Computed values

Formula	Case	Functional	Remark	Result
a free-standing (001) film of 6 cation layers cut from monoclinic (P21/c) Hf0.5Zr0.5O2	Hf and Zr in alternate planes, with 2 HCl taken up on each face per 27 Å² cell	HSE06 on r2SCAN+rVV10 geometries	not checked against measurements; sensitive to the arrangement of H; the k-mesh can miss a band edge	electron affinity from the bulk band edge for the surface with the higher vacuum level 4.38 eV; E_vac − E_CBM(bulk) at the face with the lower vacuum level 4.21 eV
free-standing HfO2 slab (parent phase: polar orthorhombic Pca21, orientation: (101), cation layers: 10)	uncapped clean surfaces, c-axis polar	one-shot HSE06 on r2SCAN+rVV10 orbitals and geometries	not checked against measurements; it may have no barrier to the lower form; only metastable; the k-mesh can miss a band edge	electron affinity of the P+ face measured from the bulk E_C -0.50 eV; χ (bulk CBM, P⁻ surface) 3.06 eV
unsupported (101) slab of rutile TiO2 (space group P42/mnm) containing 6 cation layers	nothing adsorbed on either face	one-shot HSE06 on r2SCAN+rVV10 orbitals and geometries	not checked against measurements; one-shot gaps come out too wide in this compound; the k-mesh can miss a band edge	electron affinity averaged over both surfaces 3.67 eV; calculated bandgap (counting any surface states) 4.00 eV
free-standing ZrO2 slab (parent phase: polar orthorhombic Pca21, orientation: (111), cation layers: 5)	P ∥ c, 3 H2O(ads) per face, 46 Å² cell	r2SCAN+rVV10	not checked against measurements; sensitive to the arrangement of H; the k-mesh can miss a band edge	electron affinity of the P+ face measured from the bulk E_C 1.35 eV; χ (bulk CBM, P⁻ surface) 3.08 eV
unsupported 6-cation-layer slab model of the (10-10) surface of α-Ga2O3 (corundum, R-3c)	clean slab, indexed to a 5.0 × 5.0 × 13.4 Å bulk cell	r2SCAN+rVV10	not checked against measurements; the k-mesh can miss a band edge	E_ea relative to the bulk conduction-band edge (mean of both sides) 4.45 eV
(001) slab in vacuum with 6 cation layers cleaved from bulk α-PbO2-type GeO2 (space group Pbcn)	clean slab, indexed to a 4.3 × 5.3 × 4.8 Å bulk cell	r2SCAN+rVV10	not checked against measurements; the k-mesh can miss a band edge	E_ea relative to the bulk conduction-band edge (mean of both sides) 5.33 eV